Computed values

## S3SeZn4 [P-43m, #215], O interstitial defect, ordered alloy
r2SCAN results
shortest O–S bond length, q = +1: 1.60 angstrom
shortest O–S bond length, q = 0: 1.67 angstrom
shortest O–Zn bond length, q = -2: 1.98 angstrom

## hydroxylated α-Al2O3(0001), with 15.3 bridging OH per nm², surface O atom (bonded to H and 2 Al, and to Al of the adsorbate; donating 2 H bonds to O; 0.1 Å above the adsorbate-free surface's top heavy atom) beside the adsorbed product of the step O-AlMe(OiPr)* + H2O2 → O-Al(OMe)(OiPr)* + H2O (earlier: AlMe2(OiPr) monomer binds at O-H and loses Me as CH4), coverage 0.73 per nm²
r²SCAN on r²SCAN+rVV10 geometries results
remark: the product may have lower forms
O Bader charge (ground state): -1.56 e
Bader charge of O with the core hole (hole charge included): -0.95 e

## Ni_2/CH3–Si(111) (one CH3 on each top-layer Si atom), most stable of the structures adsorbed flat
r²SCAN+rVV10 results
remark: an atom lies within the surface; the lowest form lies wholly beneath the top layer; the flat form isn't level
shortest Ni-Ni bond length in the cluster: 2.77 angstrom
min. distance to a surface silicon atom: 2.27 angstrom
q_B(cluster): -0.41 e
Hirshfeld-partitioned net spin moment on the supported cluster: 0.0 μ_B
metal–support adhesion energy of the whole cluster, with the free cluster held in its adsorbed shape (positive if bound): 6.76 eV

## bare tetragonal SrTiO3(001), TiO2-ended, ordered monolayer of the phosphonic acid C8H19O3P (R-PO(OH)2 → RPO3H* + H*, R = octyl, H* on a surface anion), coverage 3.3 molecules nm⁻², 1 per surface cell
rev-vdW-DF2 results
remark: this kind of calculation missed its lab check
adlayer thickness from the outermost atom of the uncoated surface to that of the adsorbates, disregarding hydrogen: 8.8 angstrom

## Ir(acac)(CO)2* → Ir(CO)2* + acac* on Ir(211) with 2.2 Si per nm² preadsorbed, 1.82 nm² cell, acac: acetylacetonate
harmonic transition-state theory on optB88-vdW//rev-vdW-DF2 results
remark: the same calculation in rev-vdW-DF2 missed its lab check on clean surfaces' barriers; the saddle has no imaginary mode on a rigid slab; may be too fast, as any rise to the separated fragments isn't counted
200 °C forward rate constant, log10(k/s⁻¹): 7.1
300 °C forward rate constant, log10(k/s⁻¹): 8.4
400 °C forward rate constant, log10(k/s⁻¹): 9.3
log10 of the reactive sticking coefficient at 300 °C: 0.0

## MgZnO2 (Pmc21) with Zr on 12.5% of the Mg sites (2.6×10²¹ cm⁻³), ordered alloy, periodic array of neutral dopants, at the undoped r2SCAN lattice, site symmetry m, no spin-orbit coupling
LAK on r²SCAN geometries results
remark: not checked against measurements; the host is distorted throughout the cell; another form is close in energy, and other methods may prefer it
average energy above the valence band maximum of the Zr d level in the conduction band: 5.95 eV
E_bottom(Zr d level in CB) − E_V: 4.93 eV
high-energy edge of the zirconium d level in the conduction band, measured from the top of the valence band: 7.47 eV
degree of filling of the Zr d-derived band lying in the conduction band: 0.0 %
projection of the conduction-band Zr d level onto the Zr atom: 52 %

## zinc-blende SiGe [F-43m], Zn on Si's site, an ordered alloy, charge 0, spin 1, about C3v symmetry, nucleus: Ge with 4 Si at 2.40 to 2.41 Å, 3.91 Å from the atom with the most spin, mean of 6 alike
PBEsol on HSE06 geometries results
remark: probably depends on the cell's size; the isotropic part lacks core polarization
isotropic component of the germanium-73 hyperfine tensor: -1.00 MHz
b(⁷³Ge) (hyperfine tensor with A∥ = a + 2b): -0.68 MHz

## Ru(C2H5)Cp(CO)2 adsorbed on Ru(10-11)
rev-vdW-DF2 results
remark: some starts fell apart, so it may be short-lived
closest H(ads)–Ru(surf) contact: 1.99 angstrom